Simulation summary

With r2SCAN+rVV10, we obtain for a full inhibitor layer of 1-octanethiol (bound by OctSH + NH2* → C8H17S* + NH3) on a-Si3N4 with 4.3 NH2/nm² and 4.3 NH/nm² (1.16 nm² periodic slab, molecular surface concentration 3.4 nm⁻²) (remark: one patch of a glass that a learned potential made; the slab has a lower form; this layer may not form) a maximum opening diameter after the weakest-bound molecule is lost of 1.9 angstrom, a fraction of the surface shadowed by the molecules' van der Waals spheres of 0.98, a maximum opening diameter of 0.9 angstrom and a mean h_top of the molecules, measured from the surface of 8.1 angstrom.
With r2SCAN+rVV10, we obtain for a full inhibitor layer of hexanethiol (bound by HexSH → C6H13S* + ½ H2) on bare TiN(100) slab (1.78 nm² periodic slab, molecular surface concentration 5.6 nm⁻²) a maximum opening diameter after the weakest-bound molecule is lost of 1.3 angstrom, a fraction of the surface shadowed by the molecules' van der Waals spheres of 1, a maximum opening diameter of 0.0 angstrom and a mean h_top of the molecules, measured from the surface of 9.9 angstrom.
Calculations on a full inhibitor layer of 1-octanethiol (bound by OctSH + OH* → C8H17S* + H2O) on OH-terminated amorphous Al2O3 (7.2 OH nm⁻²) (1.11 nm² periodic slab, molecular surface concentration 4.5 nm⁻²) with r2SCAN+rVV10 (remark: one patch of a glass that a learned potential made; the full layer is unfavourable at 200 °C and 100 Pa; the slab has a lower form) yield a maximum opening diameter after the weakest-bound molecule is lost of 0.0 angstrom, a fraction of the surface shadowed by the molecules' van der Waals spheres of 1, a maximum opening diameter of 0.0 angstrom and a mean h_top of the molecules, measured from the surface of 9.2 angstrom.
With r2SCAN+rVV10, we obtain for a full inhibitor layer of N,N-dimethylaniline (bound by PhNMe2 → C8H10N* + ½ H2) on bare Cu(111) slab (1.48 nm² periodic slab, molecular surface concentration 2.0 nm⁻²) (remark: the full layer is unfavourable at 200 °C and 100 Pa; this layer may not form) a maximum opening diameter after the weakest-bound molecule is lost of 6.4 angstrom, a fraction of the surface shadowed by the molecules' van der Waals spheres of 0.94, a maximum opening diameter of 1.3 angstrom and a mean h_top of the molecules, measured from the surface of 4.5 angstrom.
With r2SCAN+rVV10, we obtain for a full inhibitor layer of butyltrihydroxysilane (bound by Si(nBu)(OH)3 → SiC4H11O3* + H*, opening a bond of the surface) on methylated a-SiO2 representing SiOCH, with surface densities of 2.8 nm⁻² for Si-CH3 and 1.4 nm⁻² for OH (1.45 nm² periodic slab, molecular surface concentration 2.8 nm⁻²) (remark: one patch of a glass that a learned potential made; the slab may have a lower form) a maximum opening diameter after the weakest-bound molecule is lost of 3.7 angstrom, a fraction of the surface shadowed by the molecules' van der Waals spheres of 0.91, a maximum opening diameter of 1.7 angstrom and a mean h_top of the molecules, measured from the surface of 4.9 angstrom.
Calculations on a full inhibitor layer of (dimethylamino)trimethylsilane (bound by SiMe3(NMe2) → SiC3H9* + C2H6N*) on 0.50 ML O/W(110) in the (2×1) phase (3-fold hollow sites) (1.70 nm² periodic slab, molecular surface concentration 1.2 nm⁻²) with r2SCAN+rVV10 (remark: sensitive to the site) yield a maximum opening diameter after the weakest-bound molecule is lost of 8.9 angstrom, a fraction of the surface shadowed by the molecules' van der Waals spheres of 0.63, a maximum opening diameter of 3.4 angstrom and a mean h_top of the molecules, measured from the surface of 3.8 angstrom.
With r2SCAN+rVV10, we obtain for a full inhibitor layer of butanal (bound by butanal → C4H8O*) on amorphous MoO3 with an OH density of 4.1 nm⁻², as a model of native Mo oxide (1.46 nm² periodic slab, molecular surface concentration 4.8 nm⁻²) (remark: one patch of a glass that a learned potential made; some protons have moved; this layer may not form) a maximum opening diameter after the weakest-bound molecule is lost of 1.6 angstrom, a fraction of the surface shadowed by the molecules' van der Waals spheres of 0.93, a maximum opening diameter of 1.6 angstrom and a mean h_top of the molecules, measured from the surface of 3.8 angstrom.
With r2SCAN+rVV10, we obtain for a full inhibitor layer of acetylacetone (enol) (bound by Hacac → C5H7O2* + ½ H2) on bare Ru(0001) (1.57 nm² cell, 2.5 molecules per nm²) a maximum opening diameter after the weakest-bound molecule is lost of 3.9 angstrom, a fraction of the surface shadowed by the molecules' van der Waals spheres of 0.89, a maximum opening diameter of 1.5 angstrom and a mean h_top of the molecules, measured from the surface of 4.5 angstrom.
With r2SCAN+rVV10, we obtain for a full inhibitor layer of pivalic acid (bound by tBuCOOH → C5H9O* + O* + ½ H2) on bare Mo(110) slab (1.54 nm² periodic slab, molecular surface concentration 2.6 nm⁻²) (remark: the first product reacted further) a maximum opening diameter after the weakest-bound molecule is lost of 4.5 angstrom, a fraction of the surface shadowed by the molecules' van der Waals spheres of 0.90, a maximum opening diameter of 1.4 angstrom and a mean h_top of the molecules, measured from the surface of 5.0 angstrom.
Calculations on a full inhibitor layer of HCOOH (bound by HCOOH + OH* → CHO2* + H2O) on amorphous HfO2 with 6.7 OH per nm² (1.19 nm² cell, 6.7 molecules per nm²) with r2SCAN+rVV10 (remark: one patch of a glass that a learned potential made) yield a maximum opening diameter after the weakest-bound molecule is lost of 3.1 angstrom, a fraction of the surface shadowed by the molecules' van der Waals spheres of 0.80, a maximum opening diameter of 2.9 angstrom and a mean h_top of the molecules, measured from the surface of 1.1 angstrom.